Simulation summary

Cr6RuSi (Pm-3)
functional: DFT (r2SCAN)
shear modulus: 120 GPa
Young's modulus: 271 GPa
Poisson ratio: 0.13
density: 7.29 g/cm³
hydrostatic bulk modulus: 121 GPa
universal anisotropy index: 0.04

bismuth scandate (BiScO3) (Pnma)
functional: DFT (r2SCAN)
shear modulus: 61.6 GPa
Young's modulus: 153 GPa
Poisson ratio: 0.24
density: 7.28 g/cm³
hydrostatic bulk modulus: 95.6 GPa
universal anisotropy index: 0.15

ZnInAlTe4 (I-4)
functional: r2SCAN+rVV10
shear modulus: 19.7 GPa
Young's modulus: 49.6 GPa
Poisson ratio: 0.26
density: 5.35 g/cm³
hydrostatic bulk modulus: 34.8 GPa
universal anisotropy index: 0.86

LaIrGeO (P4/nmm)
functional: DFT (r2SCAN)
shear modulus: 49.0 GPa
Young's modulus: 127 GPa
Poisson ratio: 0.29
density: 9.43 g/cm³
hydrostatic bulk modulus: 94.2 GPa
universal anisotropy index: 0.88